Simulation summary

Within r²SCAN+rVV10, CsAlP₂Se₄S₃ (space group C2, no. 5) is found to have an electron density-of-states effective mass of 4.1 mₑ, a N_c at room temperature of 2.1e+20 per cm³, a splitting between the lowest and second-lowest conduction bands of 0.23 eV, a m_h of 3.7 mₑ, an effective hole mass for density of states calculations of 4.4 mₑ and an effective DOS N_v (T = 300 K) of 2.3e+20 per cm³.